{"compound": "Y2ScRh3Ni3In3", "space_group": "Imm2", "system": "+1% biaxial strain in (010), no Poisson relaxation", "method": "r2SCAN", "lowest optical phonon at the zone centre (negative if imaginary) [cm⁻¹]": 52.93}
{"compound": "RbNaH2Cl4", "space_group": "I422", "method": "PBEsol+D3(BJ)", "lowest optical phonon at the zone centre (negative if imaginary) [cm⁻¹]": -38.05}
{"compound": "InVO4-V", "method": "r2SCAN", "lowest optical phonon at the zone centre (negative if imaginary) [cm⁻¹]": 92.89}
{"compound": "NaCu3SSe", "space_group": "P3m1", "method": "PBEsol", "lowest optical phonon at the zone centre (negative if imaginary) [cm⁻¹]": 47.99}
{"compound": "WC-type MoN", "space_group": "P-6m2", "system": "+2.25% [1-100]/[11-20] shear strain", "method": "PET-MAD-S 1.6 (machine-learned potential)", "lowest optical phonon at the zone centre (negative if imaginary) [cm⁻¹]": 307.5}
{"compound": "TaZnGe2", "space_group": "P4/nmm", "method": "PET-OMat-S (machine-learned potential)", "lowest optical phonon at the zone centre (negative if imaginary) [cm⁻¹]": 41.77}
{"compound": "Ca2PtGaO6", "space_group": "R-3", "system": "12 GPa", "method": "HSE06", "lowest optical phonon at the zone centre (negative if imaginary) [cm⁻¹]": 74.64}
{"compound": "Ti6HfAl", "space_group": "P-6m2", "system": "-0.5% isotropic strain within the (0001) plane", "method": "PBEsol", "lowest optical phonon at the zone centre (negative if imaginary) [cm⁻¹]": 81.53}
{"compound": "MgIr3", "space_group": "Imm2", "system": "12 GPa", "method": "HSE06", "lowest optical phonon at the zone centre (negative if imaginary) [cm⁻¹]": 128.3}
{"compound": "CaLa2Li3", "space_group": "P4/mmm", "method": "PBEsol", "lowest optical phonon at the zone centre (negative if imaginary) [cm⁻¹]": 49.58}
{"compound": "FrCsAgTlCl6", "space_group": "F-43m", "method": "PBEsol", "lowest optical phonon at the zone centre (negative if imaginary) [cm⁻¹]": 38.67}
{"compound": "SrAl2S4", "space_group": "I422", "system": "-1.6% isotropic strain within the (110) plane", "method": "PBEsol", "lowest optical phonon at the zone centre (negative if imaginary) [cm⁻¹]": 60.42, "mean electronic relative permittivity": 4.914, "long-wavelength refractive index (mean over directions)": 2.217}
{"compound": "TaRe3", "space_group": "P4/nmm", "method": "SevenNet-0 (machine-learned potential)", "lowest optical phonon at the zone centre (negative if imaginary) [cm⁻¹]": 38.10}
{"compound": "Mo2P3", "space_group": "P-6m2", "method": "PET-MAD-S 1.6 (machine-learned potential)", "lowest optical phonon at the zone centre (negative if imaginary) [cm⁻¹]": 145.3}
{"compound": "NbPd2", "space_group": "Immm", "system": "-1% isotropic strain within the (100) plane", "method": "PET-OMat-S (machine-learned potential)", "lowest optical phonon at the zone centre (negative if imaginary) [cm⁻¹]": 131.4}
{"compound": "MgHgZn2Te4", "space_group": "P3m1", "system": "-3% biaxial strain in (0001), no Poisson relaxation", "method": "PBE0", "lowest optical phonon at the zone centre (negative if imaginary) [cm⁻¹]": 23.59}